First-principles data

Formula	Symmetry	System	Theory	Remark	Result
Li11Ti24N36	P2/m	compare: mixture	BEEF-vdW	-	BEEF-vdW formation energy -1.304 eV atom⁻¹; BEEF-vdW ensemble spread in E_form 0.214 eV atom⁻¹; spread in the energy relative to the mixture of competing phases 9 meV atom⁻¹; proportion of ensemble members predicting it to be more stable than the competing-phase mixture 0.00 %
La2PdGa intermetallic	Pmma	-	r2SCAN	-	magnetic moment per atom 0.07 μ_B/atom
NaCaTiNbO6	R3	-	PBEsol	-	heat of formation -2.89 eV atom⁻¹
SiAs2Se4	P4_2/m	-	r2SCAN+rVV10	-	heat of formation -0.26 eV atom⁻¹
Cr3Te4	P-3m1	-	r2SCAN+rVV10	-	E_exf per unit area 24.2 meV/Å^2; exfoliation energy excluding the vdW contribution 6.7 meV/Å^2
Cu2Zn3Ga2 intermetallic	Ibam	(110) slab, slab: large	r2SCAN	-	E_ads(H) from r2SCAN -0.04 eV; *CO adsorption energy ΔE from r2SCAN -0.97 eV; E_ads(H) − E_ads(CO) (r²SCAN) 0.93 eV
lithium thorium bismuth telluride (Li4ThBi2Te)	R-3m	-	r2SCAN+rVV10	-	shear modulus μ 23 GPa; E 57 GPa
copper silicide (Cu12Si)	Im-3	-	r2SCAN	-	density ρ 8.56 g cm⁻³; signed distance to the hull of all other phases (positive above) 78 meV atom⁻¹; atomisation energy per atom 3.90 eV atom⁻¹; D(E_F) 0.30 per eV per atom
barium tungsten oxide (Ba13W10O39)	R-3m	-	r2SCAN	-	bulk elastic modulus 118 GPa
mercury nickel fluoride (HgNiF6)	R-3	(10-17) slab	r2SCAN+rVV10	about 1.1 eV more on a face of like energy; a learned potential puts a cut that couldn't be used 0.16 J/m² lower	semilocal IP 9.25 eV; EA (semi-local DFT) 7.41 eV
rhenium platinum boride (Re3Pt9B4)	P-62m	-	r2SCAN	-	magnetic moment per atom 0.00 μ_B/atom
LiIrPd3Zn3	R-3m	(10-11) surface	r2SCAN	-	non-dissociative CH4 adsorption energy with the r2SCAN functional -0.13 eV